Q: What does DFT (r2SCAN) give for the (1 1 1) monoclinic Fe5Ge2 surface in #12?
A: The surface energy is 1.50 J/m2.

Q: What does DFT (r2SCAN) give for the (1 1 1) cubic Nb3Pd surface in #223?
A: The surface energy is 2.39 J/m2.

Task: estimate the r2SCAN+rVV10 result for the (0 0 1) monoclinic TlIn5S7 surface in #11.
Answer: surface energy 0.39 J/m2

Task: estimate the DFT (r2SCAN) result for the (0 0 1) orthorhombic Sc3CO2 surface in #71.
Answer: surface energy 1.70 J/m2

Task: estimate the r2SCAN+rVV10 result for the (211) surface of Be2GeSiP4 in I-4.
Answer: surface energy 1.44 J/m2

Task: estimate the DFT (r2SCAN) result for the (2 1 1) tetragonal YPt2Zn4 surface in #136.
Answer: surface energy 1.24 J/m2

Q: What does DFT (r2SCAN) give for the (1 1 0) orthorhombic Ba2Lu2O5 surface in #46?
A: The surface energy is 1.08 J/m2.

Task: estimate the DFT (r2SCAN) result for the (11-22) surface of Y10Ge3Bi3 in P-62m.
Answer: surface energy 1.02 J/m2